Calculated properties

Compound; System; Functional; Remark; E − Ewz [meV per formula unit]
rock salt GaN with Mg on 8.33% of the cation sites and Ti on 8.33% of the cation sites; stress-free, one quasi-random Ga40Mg4Ti4N48 cell; HSE06 on r2SCAN+rVV10 geometries; the same calculation in r2SCAN+rVV10 missed its lab check; 706.2
Al0.83Sc0.17N, layered hexagonal, buckling suppressed by constraint, La dopant on 16.7% of cation sites; zero pressure, one Al32Sc8La8N48 SQS; GGA-PBEsol; not checked against measurements; 173.2
zinc-blende-type AlN alloyed with Zn and Zr at cation fractions of 16.7% and 16.7%, respectively; zero pressure, one Al32Zn8Zr8N48 SQS; r2SCAN+rVV10; not checked against measurements; 37.0
zinc-blende-type AlN alloyed with Zn and Ti at cation fractions of 25% and 25%, respectively; zero pressure, one Al24Zn12Ti12N48 SQS; LDA; not checked against measurements; 34.0
Mg-doped zincblende Al0.67Sc0.33N (12.5% cation substitution) with charge-compensating vacancies on 4.17% of the N sites; zero pressure, one Al26Sc16Mg6N46 SQS; GGA-PBEsol; not checked against measurements; 126.0
rock salt GaN with Ca on 12.5% of the cation sites and compensating vacancies on 4.17% of the N sites; stress-free, one quasi-random Ga42Ca6N46 cell; GGA-PBEsol; the same calculation in r2SCAN+rVV10 missed its lab check; 511.7
zinc-blende-type GaN alloyed with Li and Zr at cation fractions of 2.08% and 4.17%, respectively; zero pressure, one Ga45Zr2LiN48 SQS; r²SCAN; not checked against measurements; 25.2
layered hexagonal GaN alloyed with Mg and Zr (8.33% and 8.33% of the cation sublattice, respectively), flat layers imposed; zero pressure, one Ga40Mg4Zr4N48 SQS; HSE06 on r2SCAN+rVV10 geometries; not checked against measurements; 340.5
sphalerite-type GaN with Sc occupying 50% of the cation sublattice; zero pressure, one Ga24Sc24N48 SQS; r2SCAN+rVV10; not checked against measurements; 98.7
AlN in the NaCl (B1) structure containing 33.3% scandium on the metal sites; zero pressure, one Al32Sc16N48 SQS; HSE06 on r2SCAN+rVV10 geometries; the same calculation in r2SCAN+rVV10 missed its lab check; 49.7
zinc-blende-type GaN alloyed with Zn and Ti at cation fractions of 16.7% and 16.7%, respectively; zero pressure, one Ga32Zn8Ti8N48 SQS; r²SCAN; not checked against measurements; 1.6
Be-doped zincblende Al0.67Sc0.33N (12.5% cation substitution) with charge-compensating vacancies on 4.17% of the N sites; zero pressure, one Al26Sc16Be6N46 SQS; LDA; not checked against measurements; 99.7
sphalerite-type AlN with Sc occupying 4.17% of the cation sublattice; zero pressure, one Al46Sc2N48 SQS; HSE06 on r2SCAN+rVV10 geometries; not checked against measurements; 58.6
cubic rocksalt (B1) AlN with calcium and hafnium substituting 25% and 25% of the cations, respectively; zero pressure, one Al24Ca12Hf12N48 SQS; LDA; the same calculation in r2SCAN+rVV10 missed its lab check; -0.3
zinc-blende-type GaN alloyed with Li and Nb at cation fractions of 8.33% and 8.33%, respectively; zero pressure, one Ga40Li4Nb4N48 SQS; r²SCAN; not checked against measurements; -19.4
Al0.75Sc0.25N in the NaCl (B1) structure containing 4.17% gadolinium on the metal sites; zero pressure, one Al34Sc12Gd2N48 SQS; HSE06 on r2SCAN+rVV10 geometries; the same calculation in r2SCAN+rVV10 missed its lab check; 223.0
AlN in the NaCl (B1) structure containing 16.7% lutetium on the metal sites; zero pressure, one Al40Lu8N48 SQS; r2SCAN+rVV10; this method missed its lab check; 314.3
sphalerite-type GaN with Gd occupying 25% of the cation sublattice; zero pressure, one Ga36Gd12N48 SQS; r²SCAN; not checked against measurements; 74.2
Al0.67Sc0.33N, layered hexagonal, buckling suppressed by constraint, Lu dopant on 12.5% of cation sites; zero pressure, one Al26Sc16Lu6N48 SQS; LDA; not checked against measurements; 32.7
layered hexagonal AlN alloyed with Zn and Hf (4.17% and 4.17% of the cation sublattice, respectively), flat layers imposed; zero pressure, one Al44Zn2Hf2N48 SQS; r2SCAN+rVV10; not checked against measurements; 203.6
Al0.83Sc0.17N in the NaCl (B1) structure containing 2.08% indium on the metal sites; zero pressure, one Al39Sc8InN48 SQS; HSE06 on r2SCAN+rVV10 geometries; the same calculation in r2SCAN+rVV10 missed its lab check; 228.3
Ti-doped layered hexagonal Al0.75Sc0.25N with charge-compensating cation vacancies (Ti on 12.5%, vacancies on 4.17% of cation sites), layers held flat; zero pressure, one Al28Sc12Ti6N48 SQS; HSE06 on r2SCAN+rVV10 geometries; not checked against measurements; 27.6
Y-doped layered hexagonal Zn0.67Mg0.33O with charge-compensating cation vacancies (Y on 8.33%, vacancies on 4.17% of cation sites), layers held flat; zero pressure, one Zn26Mg16Y4O48 SQS; r2SCAN+rVV10; not checked against measurements; 39.9
zinc-blende-type GaN alloyed with Zn and Zr at cation fractions of 16.7% and 16.7%, respectively; zero pressure, one Ga32Zn8Zr8N48 SQS; r2SCAN+rVV10; "not checked against measurements; sensitive to the k-mesh or electronic state"; 14.9